Calculated properties

Task: estimate the BEEF-vdW result for a neutral Sn monovacancy in tetragonal SrAg₆Sn₂ (P4/mmm, No. 123) (36-atom supercell, elemental reference states) (remark: doubtful: it includes the strain energy of another functional's geometry).
Answer: formation energy 0.63 eV

Q: What does r2SCAN give for a neutral Ca interstitial in tetragonal CaAg₂SnS₄ (I4̄2m, No. 121) (32-atom supercell, elemental reference states)?
A: The formation energy is -2.20 eV.

Q: What does LDA give for a neutral Al-on-Ti antisite (site 2 of 3) in rhombohedral Ti₅Al₂N₃ (R3̄m, No. 166) (40-atom supercell, elemental reference states) (remark: doubtful: it includes the strain energy of another functional's geometry)?
A: The formation energy is 2.14 eV.

Q: What does SOGGA11 give for a neutral Pd monovacancy (site 1 of 4) in triclinic Pt₂Pd₈Sn (P1̄, No. 2) (33-atom supercell, elemental reference states) (remark: doubtful: it includes the strain energy of another functional's geometry)?
A: The formation energy is 0.98 eV.

Task: estimate the r2SCAN result for a neutral C monovacancy (site 1 of 3) in orthorhombic Ta₃Nb₂C₅ (Immm, No. 71) (50-atom supercell, elemental reference states).
Answer: formation energy 0.60 eV

Task: estimate the PBEsol result for a neutral O monovacancy (next to 1 Cd, 1 Mg and 2 Sn) in orthorhombic Mg₃CdSn₂O₈ (Imm2, No. 44) (28-atom supercell, elemental reference states).
Answer: formation energy 3.89 eV

Q: What does r2SCAN+rVV10 give for a neutral interstitial H atom in tetragonal V₆MnCo (P4/mmm, No. 123) (32-atom supercell, elemental reference states)?
A: The formation energy is 0.08 eV.

Task: estimate the HSE06 result for a neutral Mg-on-Au antisite in tetragonal CaMg₄Au₂ (P4₂/mnm, No. 136) (28-atom supercell, elemental reference states) (remark: doubtful: it includes the strain energy of another functional's geometry).
Answer: formation energy 2.14 eV

Task: estimate the mBEEF result for a neutral Ta monovacancy (next to 4 C and 2 N) in monoclinic Ta₄WC₂N₃ (Cm, No. 8) (30-atom supercell, elemental reference states) (remark: doubtful: it includes the strain energy of another functional's geometry).
Answer: formation energy 5.16 eV

Q: What does PBEsol give for a neutral Al-on-Ti antisite in rhombohedral TiAgAl₃ (R3m, No. 160) (35-atom supercell, elemental reference states)?
A: The formation energy is -0.18 eV.

Q: What does rVV10 give for a neutral interstitial H atom in trigonal potassium hexachloroniobate(IV) (K₂NbCl₆) (P3̄m1, No. 164) (27-atom supercell, elemental reference states)?
A: The formation energy is 0.54 eV.

Task: estimate the r2SCAN+rVV10+SOC result for a neutral Ti-on-W antisite in tetragonal Ti₂W (I4/mmm, No. 139) (27-atom cell, Ti-rich growth conditions) (remark: doubtful: it includes the strain energy of another functional's geometry).
Answer: formation energy 0.01 eV

Task: estimate the LDA result for a neutral Se vacancy (site 3 of 3) in La8Ge3Se5 (R-3m) (32-atom cell, from the pure elements) (remark: doubtful: it includes the strain energy of another functional's geometry).
Answer: formation energy 4.73 eV

Task: estimate the r2SCAN+rVV10 result for a neutral Cl interstitial in orthorhombic Cs₄ClI₃ (Cmmm, No. 65) (32-atom supercell, elemental reference states).
Answer: formation energy 0.11 eV

Task: estimate the HSE06 result for a neutral O vacancy (next to 3 La and 1 Zr) in La2ZrO5 (Cmcm) (32-atom cell, from the pure elements) (remark: doubtful: it includes the strain energy of another functional's geometry).
Answer: formation energy 6.57 eV

Task: estimate the r2SCAN result for a neutral Ag-on-Zn antisite (site 1 of 2) in tetragonal AgCuZn₂ (I4̄m2, No. 119) (36-atom supercell, elemental reference states).
Answer: formation energy 0.29 eV

Q: What does LDA give for a neutral Al monovacancy (site 2 of 4) in triclinic GaAl₂N₂P (P1, No. 1) (24-atom supercell, elemental reference states) (remark: doubtful: it includes the strain energy of another functional's geometry)?
A: The formation energy is 3.56 eV.

Task: estimate the MS1 result for a neutral Pt-on-Y antisite in tetragonal YPtAg₂ (I4/mmm, No. 139) (36-atom supercell, elemental reference states) (remark: doubtful: it includes the strain energy of another functional's geometry).
Answer: formation energy 3.53 eV

Q: What does r2SCAN+rVV10 give for a neutral In monovacancy (site 1 of 2) in monoclinic Sc₃In₃Ga₂N₈ (C2/m, No. 12) (48-atom supercell, elemental reference states) (remark: doubtful: it includes the strain energy of another functional's geometry)?
A: The formation energy is 4.79 eV.

Q: What does SCAN+rVV10 give for a neutral Mo vacancy (next to 2 S and 4 Te) in WMo3S4Te4 (Pmm2) (24-atom cell, from the pure elements) (remark: doubtful: it includes the strain energy of another functional's geometry)?
A: The formation energy is 4.01 eV.

Task: estimate the PBEsol result for a neutral N interstitial in hexagonal Y₄ZnN₃ (P6₃/mmc, No. 194) (48-atom supercell, elemental reference states).
Answer: formation energy -1.14 eV

Q: What does SevenNet-l3i5 (machine-learned potential) give for a neutral Pt monovacancy (site 2 of 5) in trigonal Pt₅Se₇Te₃ (P3m1, No. 156) (45-atom supercell, elemental reference states) (remark: doubtful: it includes the strain energy of another functional's geometry)?
A: The formation energy is 1.51 eV.

Q: What does r2SCAN give for a neutral Si interstitial in monoclinic WTi₂SiC₄ (Pm, No. 6) (32-atom supercell, elemental reference states)?
A: The formation energy is 1.53 eV.

Q: What does HSE06 give for a neutral Ge monovacancy (9-fold site) in orthorhombic Ti₅Ge₃ (Fmmm, No. 69) (32-atom cell, Ti-rich growth conditions) (remark: doubtful: it includes the strain energy of another functional's geometry)?
A: The formation energy is 1.35 eV.